Within LDA on r2SCAN+rVV10 geometries, a T-phase (P4mm) BaTiO<sub>3</sub> (001) layer between two grounded Pt (001) contacts (16 cation planes thick, ending in TiO2 below and BaO above, fcc Pt strained to fit the film, abrupt single-domain model, polarized toward the top interface, reached by spontaneous reversal from the opposite polarity) (remark: the same calculation in HSE06 missed its lab check; a band edge may be pinned at the Fermi level) is found to have an electron SBH at the interface on the tail side of the polarization vector of 0.26 eV, an electron barrier Φ<sub>e</sub> at the interface with positive bound polarization charge of 0.78 eV, a p-type Schottky barrier with polarisation pointing away from the interface of 1.53 eV and a depth of the valence-band maximum below the electrode Fermi level (P toward the interface) of 1.01 eV.